crystal; symmetry; case; functional; remark; result
ordered GeZr₀.₅Hf₀.₅O₃; Pmm2; -; mBJ; doubtful; hole mass (harmonic mean over directions) 0.833 m_e
BiTl₂Rb; Fm3̄m; lattice fixed to that of KTl₂Bi; PW91; -; calculated band gap 0.00 eV
beta-bismuth monoiodide; -; uniaxial strain ∥ [100]: +3%, transverse dimensions constant; LDA; -; "energy relative to the unstrained cell 2.398 meV/atom; uniaxial stress, positive in tension 0.620 GPa"
BaSrZr2S6; P-6m2; -; SevenNet-0 (machine-learned potential); -; formation energy -1.70 eV per atom